cubic ScAuSr2O6 (Fm-3m); r²SCAN; energy separation between the two highest valence bands 0.00 eV